The point defect V_{O} in lithium uranium oxide (Li4UO5) (space group I4/m, no. 87) was studied in r2SCAN, against HSE06's band edges, where its deepest defect transition level, from the nearer of the VBM and CBM equals 1.89 eV.
Within r2SCAN+rVV10, against HSE06's band edges, the point defect K_{Ba} in Ba4Pt2HfTiO12 (space group R3m, no. 160) is found to have a deepest defect transition level, from the nearer of the VBM and CBM of 0.53 eV and a dopant acceptor level above the VBM of 0.53 eV.
The point defect Rb_{Sr} in strontium oxide (SrO3) (space group Aea2, no. 41) was studied in r2SCAN, against HSE06's band edges, where its deepest defect transition level, from the nearer of the VBM and CBM equals 1.45 eV, its acceptor transition level relative to the valence band maximum equals 1.45 eV, its classical capture barrier equals 0.72 eV and its E_peak of the acceptor emission equals 1.85 eV.
The point defect P_{S} in Cu2CdSiSe2S2 (space group C2, no. 5) was studied in r2SCAN, against HSE06's band edges, where its deepest defect transition level, from the nearer of the VBM and CBM equals 0.53 eV and its dopant acceptor level above the VBM equals 0.53 eV.